{"compound": "PdAg2GaF6", "space_group": "P-1", "system": "neutral He interstitial, 30-atom cell", "method": "r2SCAN", "maximum host-atom displacement [angstrom]": 0.421}